Within r²SCAN, SrAl4S7 [Pmn2_1, No. 31] (T/K = 300) is found to have a phonon thermal conductivity (κ_ph) of 1.1 W/m·K, a phonon thermal conductivity of the isotopically pure crystal of 1.1 W/m·K, a κ_lat (grain size 100 nm) of 0.95 W/m·K, a phonon thermal diffusivity D_ph of 0.69 mm²/s, a C_V of 1.52 MJ/(m³ K) and a heat-capacity-weighted phonon–phonon linewidth in per cent of frequency of 3.1.

Within r2SCAN+rVV10 and r2SCAN, Ag2SnTeS2 [Imm2, No. 44] is found to have a max. thickness-shear k² of 4.0 %, a maximum effective transverse piezoelectric stress constant of a clamped thin film of 0.35 C m⁻² and a maximum harvesting FOM (e_31,f)²/(ε_0ε_r) of 1.2 GPa.